We ran r2SCAN+SOC on Ga₄In₂PSb₅ in #156 and found that its ΔE_f is -0.2 eV atom⁻¹.

We ran PET-OMat-S (machine-learned potential) on AuBaSn₃ in #107 and found that its ΔE_f is -0.5 eV atom⁻¹.

When Ta₂V₅ in #139 is calculated with PET-OMAD-S (machine-learned potential), the ΔE_f is 0.0 eV atom⁻¹.

We ran DFT (LDA) on KRb3Br2Cl2F4 in Amm2 (remark: doubtful: it includes the strain energy of another functional's geometry) and found that its ΔE_f is -2.1 eV atom⁻¹.

We ran hybrid DFT (HSE06) on scheelite SrWO4 in I41/a and found that its ΔE_f is -2.7 eV atom⁻¹. Experimentally, it has a formation enthalpy of -2.8006 eV/atom (298 K).

We ran DFT (PBEsol) on O₂SbSc₂ in #139 and found that its ΔE_f is -2.7 eV atom⁻¹.

We ran DFT (r2SCAN) on Pb₄SSeSn₂Te₄ in #8 and found that its ΔE_f is -0.5 eV atom⁻¹.

When CaO₄SnSr in #26 is calculated with hybrid DFT (HSE06), the ΔE_f is -2.5 eV atom⁻¹.

When TiTaWPt in F-43m is calculated with SCAN+rVV10, the ΔE_f is -0.6 eV atom⁻¹.

We ran DFT (PBEsol) on CdSSe₂TeZn₃ in #1 and found that its ΔE_f is -0.6 eV atom⁻¹.

We ran DFT (PBEsol) on Al₄GePt in #123 and found that its ΔE_f is -0.5 eV atom⁻¹.

We ran rSCAN on AsKLi₂ in #59 and found that its ΔE_f is -0.7 eV atom⁻¹.

We ran DFT (LDA) on Ge₂SeTe₃Y₆ in #5 (remark: doubtful: it includes the strain energy of another functional's geometry) and found that its ΔE_f is -1.4 eV atom⁻¹.

When GeHfSiZr₃ in #5 is calculated with hybrid DFT (HSE06), the ΔE_f is -0.8 eV atom⁻¹.

When Zr2PSeS in P2/m is calculated with DFT (LDA) (remark: doubtful: it includes the strain energy of another functional's geometry), the ΔE_f is -1.5 eV atom⁻¹.

When STe₂Zn₃ in #44 is calculated with r2SCAN+rVV10, the ΔE_f is -0.7 eV atom⁻¹.

When barium titanium sulfide in #65 is calculated with DFT (r2SCAN), the ΔE_f is -1.9 eV atom⁻¹.

When AgCu₄Y in #216 is calculated with DFT (r2SCAN), the ΔE_f is -0.2 eV atom⁻¹.

When C₃Ta₂Ti₂ in #160 is calculated with PET-MAD-S 1.6 (machine-learned potential), the ΔE_f is -0.8 eV atom⁻¹.

When TaTi3C2 in P-3m1 is calculated with DFT (r2SCAN), the ΔE_f is -0.7 eV atom⁻¹.

When Au₂CdSiTe₄ in #121 is calculated with DFT (PBEsol), the ΔE_f is -0.1 eV atom⁻¹.

When Mg₄SSe₂Te in #115 is calculated with DFT (PBEsol), the ΔE_f is -1.1 eV atom⁻¹.

We ran r2SCAN+SOC on P₄SnTl₂Zn in #121 and found that its ΔE_f is -0.1 eV atom⁻¹.

We ran DFT (LDA) on CuNi₆Ta in #187 (remark: doubtful: it includes the strain energy of another functional's geometry) and found that its ΔE_f is -0.2 eV atom⁻¹.